[optPBE-vdW] MgAuIn (F4̄3m, No. 216) (remark: without LO-TO splitting): highest optical phonon frequency at Γ = 191 cm-1
[DFT (r2SCAN)] Mg3PI3 (Pm) (remark: without LO-TO splitting): highest optical phonon frequency at Γ = 409 cm-1
[DFT (r2SCAN)] HfNiBi (F4̄3m, No. 216), +3% (110) biaxial strain (remark: without LO-TO splitting): highest optical phonon frequency at Γ = 189 cm-1
[DFT (r2SCAN)] NbW₃ (Immm, No. 71) (remark: without LO-TO splitting): highest optical phonon frequency at Γ = 264 cm-1
[rVV10] Cu2SiO3 (Cmc21), +0.8% biaxial strain in the (100) plane (remark: without LO-TO splitting): highest optical phonon frequency at Γ = 1085 cm-1
[DFT (PBEsol)] Mg2Hg2SSeTe2 (Cmm2), on the lattice of Cd2Hg2SSeTe2 (remark: without LO-TO splitting): highest optical phonon frequency at Γ = 303 cm-1
[MACE-MPA-0 (machine-learned potential)] Pt₂P₃N (P2₁, No. 4), ε_[010] = -3%, uniaxial (remark: without LO-TO splitting): highest optical phonon frequency at Γ = 580 cm-1
[DFT (LDA)] ZrTe (P4/nmm, No. 129) (remark: without LO-TO splitting): highest optical phonon frequency at Γ = 189 cm-1
[MACE-MPA-0 (machine-learned potential)] CoCuTi₂ (Imm2, No. 44) (remark: without LO-TO splitting): highest optical phonon frequency at Γ = 233 cm-1
[HISS] Ti₄N (Cmmm, No. 65) (remark: without LO-TO splitting): highest optical phonon frequency at Γ = 608 cm-1
[DFT (r2SCAN)] ordered Zr₀.₅Ti₁.₅N (Amm2, No. 38) (remark: without LO-TO splitting): highest optical phonon frequency at Γ = 605 cm-1
[DFT (PBEsol)] W₂AlC (P6₃/mmc, No. 194), -2.25% (101̄0) biaxial strain (remark: without LO-TO splitting): highest optical phonon frequency at Γ = 726 cm-1
[rVV10] BiNO₂F₆ (Cmmm, No. 65), at 1.5 GPa (remark: without LO-TO splitting): highest optical phonon frequency at Γ = 2317 cm-1
[DFT (PBEsol)] AgHg2ScSe4 (I-42m), on the lattice of AgHg2AlSe4 (remark: without LO-TO splitting): highest optical phonon frequency at Γ = 286 cm-1
[rVV10] VZnBr₄ (C2/m, No. 12), in the unit cell of VCdBr₄ (remark: without LO-TO splitting): highest optical phonon frequency at Γ = 215 cm-1
[DFT (r2SCAN)] NiAu₄Ag (P4/mmm, No. 123), shear strain of +4.5% between the [100] and [001] directions (remark: without LO-TO splitting): highest optical phonon frequency at Γ = 215 cm-1